bare β-Si3N4(0001), surface N atom (bonded to N and 2 Si; 1.9 Å below the adsorbate-free surface's top heavy atom) beside adsorbed atomic O, coverage 0.67 per nm² by r2SCAN ΔSCF on r2SCAN+rVV10 geometries (remark: its lab check passed, but had no case like this; the surface is metastable, as it has a lower form; a bond of the surface opens) -> N 1s XPS peak position on a binding-energy scale zeroed at the adsorbate-free surface's vacuum level and calibrated with one measured line 403.56 eV, nitrogen 1s core-electron binding energy shift (ΔCEBE) from the same level in the substrate 0.92 eV, N 1s XPS shift due to initial-state effects, measured from the substrate's own peak 0.68 eV, final-state (screening) contribution to the N 1s binding energy shift from the substrate line 0.24 eV
a-SiO2 (4.1 OH/nm²), N atom (in C10H31N5Ta; bonded to H, 2 C and Ta) of reacted Ta(NMe2)5 (turned into C10H31N5Ta (with H from the slab, on O)), at a coverage of 0.69/nm² by HSE06 ΔSCF on r2SCAN+rVV10 geometries (remark: its lab check passed, but had no case like this; one small patch, and a learned potential made the glass; the surface is metastable, as it has a lower form; other products may be lower) -> N 1s XPS peak position on a binding-energy scale zeroed at the adsorbate-free surface's vacuum level and calibrated with one measured line 405.02 eV